According to DFT (r2SCAN), P substituting for W at the (103)[010] symmetric tilt grain boundary in C11b WSi2 (most stable site, one solute atom per 1.00 nm²) has a r_min(P–Si) measured from the solute of 2.26 angstrom, a r_min(P–W) measured from the solute of 2.62 angstrom, a Bader charge of solute P of -1.39 e and a site volume of the P solute from Voronoi tessellation of 13.9 Å3.
At the DFT (r2SCAN) level, P on the Mo site at the coincidence interface between tetragonal MoSi₂(110) and Ti-terminated TiN(111) (ground-state solute site, one solute per 0.71 nm² of interface, lattice-matched at 4:9 surface cells with a 0.1° twist, TiN strained by 0.9% and 0.6%) (remark: an idealized interface, with no sites tried inside the TiN) shows a r_min(P–Si) measured from the solute of 2.28 angstrom, a r_min(P–Ti) measured from the solute of 2.66 angstrom, a r_min(P–Mo) measured from the solute of 2.81 angstrom, a Bader charge of solute P of -1.27 e, a μ_Hirshfeld(P solute) of 0.00 Bohr magnetons and a site volume of the P solute from Voronoi tessellation of 14.7 Å3.
At the DFT (r2SCAN) level, P substituting for Si at the (211) twin boundary in C11b MoSi2 (most stable site, one solute atom per 0.85 nm²) shows a r_min(P–Si) measured from the solute of 2.29 angstrom, a r_min(P–Mo) measured from the solute of 2.47 angstrom, a Bader charge of solute P of -1.02 e and a site volume of the P solute from Voronoi tessellation of 13.8 Å3.
According to DFT (r2SCAN), substitutional P on Ti sites at the (113) twin boundary of C54-TiSi₂ (most stable site, one solute atom per 0.72 nm², with a the shortest axis and c the longest) has a r_min(P–Si) measured from the solute of 2.44 angstrom, a r_min(P–Ti) measured from the solute of 2.56 angstrom, a Bader charge of solute P of -1.03 e and a site volume of the P solute from Voronoi tessellation of 15.6 Å3.
At the DFT (r2SCAN) level, P_Ni at the (110) twin boundary of MnP-type NiSi (solute at its minimum-energy site, area per solute 0.68 nm²) shows a r_min(P–Si) measured from the solute of 2.26 angstrom, a r_min(P–Ni) measured from the solute of 2.29 angstrom, a Bader charge of solute P of -1.38 e and a site volume of the P solute from Voronoi tessellation of 12.5 Å3.
At the DFT (r2SCAN) level, P substituting for Co at the coincidence interface of Si-terminated CoSi2(111) with Si-terminated 3C-SiC(111) (ground-state solute site, one solute per 1.10 nm² of interface, lattice-matched at 9:13 surface cells with a 13.9° twist, SiC strained by 1.5% and 1.5%) (remark: an idealized interface, with no sites tried inside the SiC) shows a r_min(P–Si) measured from the solute of 2.31 angstrom, a Bader charge of solute P of -1.82 e and a site volume of the P solute from Voronoi tessellation of 13.3 Å3.
According to DFT (r2SCAN), P substitution for Co at the Σ11 (113)[1-10] symmetric tilt GB in fluorite CoSi₂ (solute at its minimum-energy site, area per solute 0.94 nm²) has a r_min(P–Si) measured from the solute of 2.21 angstrom, a r_min(P–Co) measured from the solute of 2.23 angstrom, a Bader charge of solute P of -1.51 e and a site volume of the P solute from Voronoi tessellation of 13.2 Å3.